Simulation summary

Within DFT (r2SCAN), ordered Hf₀.₅Ti₁.₅As [I4mm] is found to have a real part of the dielectric function at 633 nm of -1.9 and an imaginary relative permittivity (2nk) at 633 nm of 18.
Within DFT (r2SCAN), Ti2InC [R-3m] is found to have a real part of the dielectric function at 633 nm of 6.2 and an imaginary relative permittivity (2nk) at 633 nm of 22.